First-principles data

| compound | case | method | reacting Ni-C bond length in reactant 1 [Å] | Mayer bond index for the Ni-C bond that reacts in the first reactant | first reactant's Hirshfeld charge on nickel [e] | d(H–O) of the reacting bond in the second reactant [Å] | Mayer bond order (MBO) of the reactive H–O bond in the second reactant |
|---|---|---|---|---|---|---|---|
| the gas-phase protolysis Ni(EtCp)2 + HCOOH → Ni(EtCp)(HCOO) + EtCpH | EtCpH: 1-ethylcyclopentadiene | ωB97X-D3(BJ) | 2.18 | 1.85 | 0.22 | 0.97 | 0.95 |